PET-MAD-S 1.6 (machine-learned potential) gives Al<sub>4</sub>RuOs (Pmc2<sub>1</sub>) (1:1 superlattice) a formation energy from the elements of -0.63 eV per atom.

GGA-PBEsol gives MoRuSi (P-6m2) a formation energy from the elements of -0.40 eV per atom.